Calculations on oxygen vacancy near the a-SiO2/a-InGaZnO4 interface (site in the amorphous InGaZnO4 film, 1.3 Å off interface 1, bonds to 1 gallium and 2 indium) with DFT-HSE06 (remark: one site in one model; one charge is only metastable; the glass itself may hold the carrier; not converged with the cell's size; a lower structure may be missing; this method missed its lab check; includes rebonding) yield a mass-weighted atomic displacement on charge capture or emission, ΔQ (+2/0) of 25.7 amu^½ Å.
Calculations on an O atom (bonded to 2 In and 2 Zn at 2.01 to 2.19 Å) in a-InGaZnO4 (low density, 5.24 g/cc) (quenched structure 6, no defects) with DFT-r2SCAN (remark: such values missed their lab check; a learned potential made the glass; the sign means little, as η is near 1) yield a ¹⁷O NMR quadrupolar coupling parameter C_Q of -1.79 MHz and an electric field gradient asymmetry parameter of 0.91.
Calculations on the GaF2 + I⁻ channel of DEA to gaseous GaF2I with r²SCAN-D4//ωB97X-D3(BJ) (remark: not checked against measurements) yield a 0 K thermochemical limit for the reaction of -0.10 eV.
Calculations on oxygen-site phosphorus in rutile GeO2 with DD-RSH-CAM (remark: the host's gap may be too wide; this method missed its lab check) yield a (+3/0) thermodynamic transition level above the valence band edge of 3.69 eV, a (+3/0) thermodynamic transition level below the conduction band edge of 1.55 eV, a (0/-1) thermodynamic transition level above the valence band edge of 4.50 eV and a (0/-1) thermodynamic transition level below the conduction band edge of 0.74 eV.
With RPBE//rev-vdW-DF2, we obtain for the reaction CH2CCH* → CHCCH* + H* on Si-terminated TaSi2(10-12) (remark: the surface itself rearranges) an energy barrier for the surface reaction from the adsorbed initial state of 0.87 eV.
With DLPNO-CCSD(T)/CBS//B3LYP-D4 plus ωB97M-V/SMD solvation with no outer waters and a literature proton hydration energy, we obtain for the aqueous equilibrium [Bi(NH3)(H2O)7]³⁺ ⇌ [Bi(NH3)(OH)(H2O)5]²⁺ + H2O + H⁺ (remark: the same calculation in ωB97M-V/SMD missed its lab check; the method's mean absolute error on like measurements is 4.4 log units) a dissociation constant (pKa, 25 °C) of -2.9.
Calculations on cation-codoped polar orthorhombic Hf0.5Zr0.5O2 containing Al (12.5% of cation sites) and Nb (12.5% of cation sites) (zero stress, one Hf12Zr12Al4Nb4O64 special quasirandom structure (SQS)) with DFT-PBEsol (remark: not checked against measurements) yield an a of 5.275 angstrom, a b of 4.955 angstrom and a c-axis length of 5.017 angstrom.
Calculations on the reaction O-H* + MoCp2H2 → O-MoH2(C5H5)* + CpH (MoCp2H2 = bis(cyclopentadienyl)dihydridomolybdenum) at a full inhibitor layer of acetic acid (bound by AcOH + OH* → C2H3O2* + H2O; 5.4 per nm²) on amorphous Al2O3 with 7.2 OH per nm² (1.11 nm² cell, gas at 10 Pa) with transition-state theory on rev-vdW-DF2//r²SCAN+rVV10 (remark: not checked against measurements; one patch of a glass that a learned potential made; the reference layer relaxed to a lower form; the slab has a lower form; with estimated vibrations) yield a log k (base 10, k in s⁻¹) for the surface reaction from the adsorbed state at 250 °C of -27.1.
Calculations on V_O in an Ru(0001)/a-SiO2/Ru(0001) stack with 1.1 extra O atoms per nm² (N = 10.5×10¹³ cm⁻², a-SiO2 site coordinated to 2 Si, 10.3 Å from the electrode's outermost plane at interface 2) with DFT-r2SCAN (remark: one site in one model; not checked against measurements) yield an E^f at E_F of the metal electrode, vs. O2 molecules of 5.77 eV, a reaction energy for O scavenging from this site by the electrode, interstitial incorporation in its interior (negative = exothermic) of 6.71 eV and an energy to move O from this site to the nearer interface (negative if favorable) of 2.75 eV.
Calculations on an O atom (bonded to 3 In and 1 Ga; 3.67 Å from the defect) at interstitial H (charge -1; as a hydroxyl; nearest metals Zn at 2.4 Å, Zn at 2.5 Å, In at 2.8 Å, In at 2.9 Å and In at 2.9 Å) in non-crystalline In–Ga–Zn oxide with [In]:[Ga]:[Zn] = 2:2:1 with LAK on r²SCAN geometries (remark: such values missed their lab check; a learned potential made the glass; metals trap two of the electrons, and in HSE06 such forms are almost never as stable as charge +1; includes a lasting rearrangement of the glass) yield a ¹⁷O NMR quadrupolar coupling parameter C_Q of -1.91 MHz.
Calculations on silicon-site rhodium in 3C-SiC (space group F-43m) ([defect] = 1×10²⁰ cm⁻³, q = +1, ignoring scattering from mobile carriers) with r²SCAN + T-matrix and Boltzmann transport (remark: this method missed its lab check on dopants that give free carriers; the defect's scattering is probably a little low) yield a mean phonon-defect scattering rate τ⁻¹ at 2 THz from the force-constant perturbation V_K alone of 0.041 ns⁻¹, a mean phonon-defect scattering rate τ⁻¹ at 3 THz from the force-constant perturbation V_K alone of 0.23 ns⁻¹, a mean phonon-defect scattering rate τ⁻¹ at 4 THz from the force-constant perturbation V_K alone of 0.85 ns⁻¹, a mean phonon-defect scattering rate τ⁻¹ at 6 THz from the force-constant perturbation V_K alone of 8.6 ns⁻¹, a mean phonon-defect scattering rate τ⁻¹ at 8 THz from the force-constant perturbation V_K alone of 110 ns⁻¹ and a mean phonon-defect scattering rate τ⁻¹ at 12 THz from the force-constant perturbation V_K alone of 50 ns⁻¹.
Calculations on one N2 molecule in a-SiO2 (1 OH per 6 Si, Si36O75H6 supercell) (diffusion bottleneck of a single cell, in an Si10O10 ring, centered 2.31 Å from the closest atom of the guest-free glass, closest contact d(N–O) = 2.62 Å) with PBE0-D3(BJ) on r²SCAN+rVV10 geometries (remark: not checked against measurements; the glass is a bond-switching model; the top is approximate, as no saddle converged) yield a permeation barrier (highest point on the lowest-barrier path through the glass, relative to the free gas) of 0.44 eV and a diffusion energy barrier ΔE_diff (top of the easiest pathway through the glass, with the lowest-energy site as zero) of 0.73 eV.
With r²SCAN + SOC, we obtain for Hf2Al (space group I4/mcm) (r2SCAN structure) a ballistic-limit conductance per cross-sectional area, current crossing the (001) plane of 0.681 ×10¹⁵ S/m², a ballistic-limit conductance per cross-sectional area, current crossing the (100) plane of 0.439 ×10¹⁵ S/m², a ballistic-limit conductance per cross-sectional area, current crossing the (110) plane of 0.434 ×10¹⁵ S/m², a ballistic-limit conductance per cross-sectional area, current crossing the (101) plane of 0.630 ×10¹⁵ S/m² and a ballistic-limit conductance per cross-sectional area, current crossing the (111) plane of 0.590 ×10¹⁵ S/m².
With HISS + transition-state theory with r²SCAN prefactors, we obtain for H_i defect in amorphous In-Ga-Zn oxide, cation ratio In:Ga:Zn = 1:1:4 (number of atoms: 156, sample index: 6) (remark: a learned potential made the glass; the activation energy is too high, to judge by measurements) a log10 of the defect diffusivity in cm²/s, charge +1, 100 °C of -19.1, a log10 of the defect diffusivity in cm²/s, charge +1, 200 °C of -15.3, a log10 of the defect diffusivity in cm²/s, charge +1, 300 °C of -12.8 and a log10 of the defect diffusivity in cm²/s, charge +1, 400 °C of -11.0.
Calculations on AlH2(N(CH3)3)(a) → AlH(N(CH3)3)(a) + H(a) on NiAl (110) with Al/Ni termination with rev-vdW-DF2 (remark: this method missed its lab check) yield an energy barrier for the surface reaction from the adsorbed initial state of 0.16 eV.
Calculations on an N vacancy in a stack of amorphous HfO2 sandwiched between TaN(001) electrodes (site in the electrode's interface layer (interface 1), CN(Hf) = 1, CN(Ta) = 5, 8.0×10¹³ cm⁻²) with DFT-r2SCAN (remark: one site in one model; only its sign was checked against measurements) yield a change in electron barrier height, ΔΦ_B,n (positive = higher EWF) of -0.13 eV.
With transition-state theory on optB88-vdW//r²SCAN+rVV10, we obtain for the reaction RuCpEt(CO)2 → Ru(C5H5)Et(CO)* + CO* (RuCpEt(CO)2 = dicarbonyl(cyclopentadienyl)(ethyl)ruthenium) at a full inhibitor layer of acetylacetone (enol) (bound by Hacac → C5H7O2* + ½ H2; 2.5 per nm²), less one molecule per cell, on bare Ru(0001) (1.57 nm² cell, gas at 10 Pa) (remark: not checked against measurements; from a constrained structure, not a true saddle; the top may be a constrained point on the way into the layer; with estimated vibrations) a log k (base 10, k in s⁻¹) for the surface reaction from the adsorbed state at 250 °C of 4.8.
With LAK on r²SCAN geometries, we obtain for an O atom (bonded to 1 Ga and 2 Zn; 3.05 Å from the defect) at an O vacancy (charge 0; the missing O was bonded to 1 In, 1 Ga and 1 Zn; nearest metals Ga at 1.4 Å, In at 1.8 Å, Zn at 2.4 Å, Zn at 3.2 Å and Zn at 3.3 Å) in amorphous In-Ga-Zn oxide (In:Ga:Zn = 1:1:2) (remark: such values missed their lab check; a learned potential made the glass) a ¹⁷O NMR quadrupolar coupling parameter C_Q of 4.39 MHz.
With HSE06 ΔSCF on r²SCAN geometries, we obtain for an O atom (of a hydroxyl; neighbours Ga at 1.92 Å (which has 5 O), In at 2.27 Å (6 O); H at 0.978 Å; 0.98 Å from the defect) at interstitial H (charge -1; as a hydroxyl; nearest metals Ga at 2.3 Å, Ga at 2.6 Å, Ga at 2.7 Å, In at 2.8 Å and Ga at 3.1 Å) in amorphous In-Ga oxide (In:Ga = 1:2) (remark: a learned potential made the glass; metals trap two of the electrons, and in HSE06 such forms are almost never as stable as charge +1; includes a lasting rearrangement of the glass; without the cell's charged background, about 0.2 eV higher per unit of positive charge) an O 1s XPS binding energy shift vs. the mean over O atoms in the defect-free film of 0.55 eV.
Calculations on an O atom (bonded to Ru, and to Hf of the surface; one of 2 alike) of intact adsorbed RuO4 on hydroxylated monoclinic HfO2(-111) surface (2.3 terminal OH/nm², 2.3 bridging OH/nm²) (surface concentration Γ = 0.76 nm⁻²) with PBEsol ΔSCF on r²SCAN+rVV10 geometries (remark: its lab check passed, but had no case like this; less sure, as electrons probably drifted into a level that the hole pulls down) yield an E_B(O 1s) (adsorbate-free surface E_vac = 0, calibrated to one experimental line) of 535.73 eV and an oxygen 1s core-electron binding energy shift (ΔCEBE) from the same level in the substrate of 0.38 eV.
With CCSD(T)//ωB97X-D3(BJ), we obtain for dissociative electron capture by SnH(OH)2 in the gas phase giving SnH(OH) + OH⁻ (remark: not checked against measurements) a 0 K thermochemical limit for the reaction of 0.59 eV.
With scalar-relativistic r²SCAN, we obtain for a neutral Mn atom interacting with a neutral Tc atom in vacuum (most stable electronic state found) a highest occupied molecular orbital (HOMO) energy at r = 0.6 Å of -3.27 eV, a highest occupied molecular orbital (HOMO) energy at r = 0.7 Å of -3.97 eV, a highest occupied molecular orbital (HOMO) energy at r = 0.8 Å of -4.04 eV, a highest occupied molecular orbital (HOMO) energy at r = 0.9 Å of -4.20 eV, a highest occupied molecular orbital (HOMO) energy at r = 1 Å of -3.44 eV and a highest occupied molecular orbital (HOMO) energy at r = 1.1 Å of -3.42 eV.
Calculations on tetrakis(dimethylamido)hafnium adsorbed on a full inhibitor layer of acetic acid (bound by AcOH + OH* → C2H3O2* + H2O; 5.7 per nm²), less one molecule per cell, on wurtzite CoO(0001) with 5.7 bridging OH per nm² (a model of cobalt's native oxide) (1.40 nm² cell) with HSE06-D3(BJ)//r²SCAN+rVV10 (remark: not checked against measurements) yield a ΔE_ads for the molecularly adsorbed state (negative = stable) of -0.84 eV.
Calculations on the gas-phase reaction SiF(OMe)3 → Si(OMe)3 + F with a collision-limit estimate on PBE0-D3(BJ) (remark: not checked against measurements) yield a log10 of an upper bound on the high-pressure rate constant in s⁻¹ at 200 °C of -55.0, a log10 of an upper bound on the high-pressure rate constant in s⁻¹ at 300 °C of -42.3 and a log10 of an upper bound on the high-pressure rate constant in s⁻¹ at 400 °C of -33.4.